Calculated properties

Compound & Symmetry & Case & Theory & Remark & Result \\
\hline
the gas-phase dissociative electron attachment e⁻ + MoOCl(OiPr) → MoCl(OiPr)⁻ + O & - & - & B2GP-PLYP-D3(BJ)//ωB97X-D3(BJ) & not checked against measurements & 0 K thermochemical limit for the reaction 5.56 eV \\
4H-SiC & - & interstitial Ni, 4H polytype, charge +2, spin 1, about C3v symmetry, nucleus: Si with 4 C at 1.87 to 1.93 Å, 3.78 Å from the atom with the most spin, mean of 3 alike & HSE06 & - & N↑ − N↓ in the atom's Voronoi cell 0.011 electrons; local s-channel spin population (PAW-sphere projection) 0.001 electrons; p-orbital spin population in the atom's PAW sphere 0.004 electrons; d-projected spin magnetization within the atom's PAW sphere 0.002 electrons \\
outward N diffusion at Ta(110) & - & N coverage 1.6 nm⁻², lowest-energy subsurface site (depth ≤ 2.15 Å) → lowest-energy adsorption site & rev-vdW-DF2 + harmonic transition-state theory & - & log10 k (k in s⁻¹) at 200 °C 4.5; log10 k (k in s⁻¹) at 300 °C 6.0; log10 k (k in s⁻¹) at 400 °C 7.0 \\
gas-phase ligand exchange Ru(EtCp)2 + AlCl3 → Ru(EtCp)Cl + Al(EtCp)Cl2 & - & - & ωB97X-D3(BJ) & - & length of the reacting Ru–C bond in the first reactant 2.16 Å; BO_Mayer(Ru–C) of the reacting bond in reactant 1 2.42; Hirshfeld charge q_Ru in reactant 1 0.30 e; length of the reacting Al–Cl bond in the second reactant 2.07 Å; Mayer bond order (MBO) of the reactive Al–Cl bond in the second reactant 1.27; Hirshfeld partial charge on the Al atom of the second reactant 0.54 e \\
isolated neutral Al–Si atom pair & - & zero of energy at infinitely separated atoms, lowest electronic state obtained & scalar-relativistic Hartree-Fock & not checked against measurements & E_int at R = 0.4 Å 887.7 eV; E_int at R = 0.45 Å 687.8 eV; E_int at R = 0.5 Å 535.4 eV; E_int at R = 0.6 Å 302.2 eV; E_int at R = 0.7 Å 178.9 eV; E_int at R = 0.8 Å 112.2 eV \\
a-InGaO (In:Ga = 1:1) & - & O atom (of a hydroxyl; neighbours In at 2.13 Å (which has 6 O), In at 2.13 Å (5 O); H at 0.982 Å; 0.98 Å from the defect) at interstitial H (charge +1; as a hydroxyl; nearest metals Ga at 2.4 Å, In at 2.7 Å, In at 2.8 Å, Ga at 3.1 Å and Ga at 3.3 Å) & LAK on r2SCAN geometries & such values missed their lab check; a learned potential made the glass & C_Q (e²qQ/h) of ¹⁷O 6.67 MHz; asymmetry parameter of the nuclear quadrupole interaction 0.80 \\
reaction acac* → CH3CCHC(CH3)O* + O* on Si-terminated CoSi2(111) & - & acac: acetylacetonate & r2SCAN+rVV10//rev-vdW-DF2 & the same calculation in rev-vdW-DF2 missed its lab check & transition-state energy relative to the adsorbed reactant 0.36 eV \\
activated complex through which WF6 and BH3 exchange ligands in the gas phase to form WHF5 and BH2F & - & step 2 of the 2-step singlet mechanism & ωB97X-V & - & B–F separation for the bond created by the reaction 1.36 Å; Mayer bond order of the B–F bond formed in the reaction 1.01 \\
the reaction CH2CC* → CHCC* + H* on Al/Ir-terminated IrAl(110) & - & - & optB88-vdW//rev-vdW-DF2 & the same calculation in rev-vdW-DF2 missed its lab check & transition-state energy relative to the adsorbed reactant 1.24 eV \\
SiICH2CHCH2* dissociation to SiCH2CHCH2* + I* on Ni-terminated δ-Ni2Si(100) (cell axes ordered b < a < c) & - & - & harmonic transition-state theory on RPBE//rev-vdW-DF2 & - & 200 °C forward rate constant, log10(k/s⁻¹) 11.9; 300 °C forward rate constant, log10(k/s⁻¹) 12.0; 400 °C forward rate constant, log10(k/s⁻¹) 12.1; log10 k_b (s⁻¹ per site, unit coverages) at 300 °C 6.9 \\
Si at the symmetric [1-210] tilt grain boundary with (20-21) boundary plane in hcp Ru & - & Ru-site substitution at the site of greatest compression, GB area per solute 0.72 nm² & r²SCAN & this method missed its lab check & energy of the segregated solute minus that of the solute on a substitutional site in bulk Ru -0.19 eV \\
Al-terminated θ-CuAl2(001) with adsorbed cyclo[CCHCHCHCHCHCHCH] & - & - & RPBE//rev-vdW-DF2 & the same calculation in rev-vdW-DF2 missed its lab check & formation energy referenced to gas-phase CH4 and H2 11.08 eV \\
clean Cu(111) & - & tetrakis(dimethylamido)hafnium adsorbed on a full inhibitor layer of ethanethiol (bound by EtSH → C2H5S* + ½ H2; 6.1 per nm²), A = 1.48 nm² per cell & rev-vdW-DF2//r2SCAN+rVV10 & not checked against measurements & adsorption energy for molecular (undissociated) adsorption, negative if favourable -0.44 eV \\
a-MgSiO3 & - & reaction Si-O + HF → Si-F + H-O of one molecule with one Si-O bond, minimum from a search over such bonds & rev-vdW-DF2 on r2SCAN+rVV10 geometries & barely checked against measurements; a learned potential made the glass; probably about 0.2 eV too low, to judge by coupled cluster on molecules; the search is unsure in glasses with a metal; the molecule may have easier ways to react; the attacked bond doesn't fully break & transition state energy E_TS (referenced to the free gas and pristine glass) -0.17 eV \\
the gas-phase dissociative electron attachment e⁻ + YCl2(OiPr) → YCl2⁻ + OiPr & - & - & PBE0-D3(BJ)//ωB97X-D3(BJ) & not checked against measurements & 0 K thermochemical limit for the reaction 3.57 eV \\
rutile TiO2 with 1 Mg for Ti and 1 O vacancy in 8 formula units & - & lowest arrangement found, (110) film at 0% biaxial strain, space group Cm & r2SCAN+rVV10 & not checked against measurements; for one orientation of the dopants & O weight at the valence band maximum (VBM) 0.97; fractional contribution of titanium to the conduction band edge 0.94; fractional contribution of oxygen to the conduction band edge 0.06 \\
wurtzite AlN containing 8.33 at.% lanthanum relative to total cations & - & -2% biaxially strained (0001) film, disorder represented by a single Al44La4N48 SQS, concerted polarization flip through the flat-layered hexagonal structure & HSE06 on r2SCAN+rVV10 geometries & not checked against measurements & polarisation switching barrier 543.5 meV per formula unit \\
interstitial H in amorphous In-Ga-Sn oxide (In:Ga:Sn = 4:1:1) & - & 155-atom sample no. 1 & HSE06 (relaxed in HSE06) + transition-state theory with r2SCAN prefactors & a learned potential made the glass; the activation energy is too high, to judge by measurements & log D (base 10, D in cm²/s) for the +1 charge state at 100 °C -19.5; log D (base 10, D in cm²/s) for the +1 charge state at 200 °C -15.8; log D (base 10, D in cm²/s) for the +1 charge state at 300 °C -13.4; log D (base 10, D in cm²/s) for the +1 charge state at 400 °C -11.7 \\
fluorinated wz-ZnO(10-10), 11.9 F nm⁻² & - & ligand transfer F* + Hacac → acac* + HF, which hands acac to a top Zn atom (originally bonded to 4 F and 1 O), surface area of 1.34 nm² per cell & RPBE//r2SCAN+rVV10 & r2SCAN+rVV10 missed its lab check on barriers; a higher saddle may lie on the way; the surface is metastable, as it has a lower form & intrinsic barrier from the adsorbed state 0.80 eV; transition-state energy relative to the separated reactants 1.08 eV; transition-state energy relative to the adsorbed products 0.00 eV; largest cumulative energy rise from any state to a later one on the reaction and desorption pathway 1.08 eV \\
VSi2 & P6222 & (0001) surface & r2SCAN+rVV10//rev-vdW-DF2 & not checked against measurements & surface energy 2.36 J m⁻² \\
amorphous SiO2 surface bearing 4.1 OH groups per nm² & - & reaction [C2H3O2]* + Ti(NMe2)4 → NMe2* + [C2H3O2]Ti(NMe2)3 (Ti(NMe2)4 = tetrakis(dimethylamido)titanium) at a full inhibitor layer of acetic acid (bound by AcOH + OH* → C2H3O2* + H2O; 3.4 per nm²), less one molecule per cell,, A = 1.45 nm² per cell & rev-vdW-DF2//r2SCAN+rVV10 & not checked against measurements; one patch of a glass that a learned potential made; the separated products may be too high; the slab has a lower form & energy of the separated products relative to the separated reactants -0.41 eV \\
amorphous In-Ga-Zn oxide (In:Ga:Zn = 1:3:6) & - & O atom (neighbours Ga at 1.80 Å (which has 4 O), Zn at 1.91 Å (4 O), Zn at 2.00 Å (4 O); 2.57 Å from the defect) at interstitial H (charge 0; as H on metal; nearest metals Zn at 1.7 Å, Zn at 1.7 Å, Ga at 2.5 Å, Zn at 2.9 Å and In at 3.4 Å) & LAK on r2SCAN geometries & a learned potential made the glass; the structure isn't a minimum in HSE06; this form is never the stable one in HSE06 & oxygen-17 isotropic hyperfine coupling (HFC) -15.3 MHz; ¹⁷O hyperfine principal value (smallest in magnitude) -0.5 MHz; principal ¹⁷O hyperfine coupling constant of intermediate magnitude -0.6 MHz; principal ¹⁷O hyperfine coupling constant of largest magnitude -45.0 MHz \\
dissociation of adsorbed Ta(CH3OH)(CH3O)(NH) to adsorbed Ta(CH3O)(NH) and CH3OH on N-terminated ε-TaN(10-11) & - & - & harmonic transition-state theory on r2SCAN+rVV10//rev-vdW-DF2 & the same calculation in rev-vdW-DF2 missed its lab check on barriers & 200 °C forward rate constant, log10(k/s⁻¹) 6.8; 300 °C forward rate constant, log10(k/s⁻¹) 8.0; 400 °C forward rate constant, log10(k/s⁻¹) 8.9; log10 k_b (s⁻¹ per site, unit coverages) at 300 °C 3.4 \\
B2 Zr1 & #191 & AlB2 structure, sheared on the (10-11) plane in the [-12-10] direction, all other stresses zero & r²SCAN & - & change in volume when sheared to 29.8% strain 13.9 % \\